When a (11-20)-oriented surface of ordered Hg0.5Zn0.5Te [#160] (11.1 Å thick) is calculated with r²SCAN, the VBM depth below vacuum is 5.25 eV.

We ran DFT-LDA on a (11-20)-oriented surface of ordered Ga0.5Al0.5N [#156] (6.3 Å thick) and found that its VBM depth below vacuum is 6.14 eV.

We ran GGA-PBE on a sheet of Sn4SO3 (remark: doubtful) and found that its VBM depth below vacuum is 5.16 eV.

When a freestanding sheet of ordered GeSe0.25S0.75 is calculated with optB86b-vdW, the VBM depth below vacuum is 4.55 eV.

We ran r²SCAN+D3(BJ) on a sheet of Sb2SeTe2 [R3m] (2 layers) (remark: doubtful) and found that its VBM depth below vacuum is 4.56 eV.

We ran r²SCAN on a sheet of GeSSe (under -1% of biaxial strain in its plane) (remark: doubtful) and found that its VBM depth below vacuum is 5.82 eV.

We ran GGA-PBE on a (11-20)-oriented surface of 2H-copper gallium oxide (4.5 Å thick) and found that its VBM depth below vacuum is 4.83 eV.

When a freestanding sheet of ordered InGa0.5Al0.5Se3 [#8] (2-layer stack) is calculated with PBE+D3(BJ) (remark: doubtful), the VBM depth below vacuum is 5.32 eV.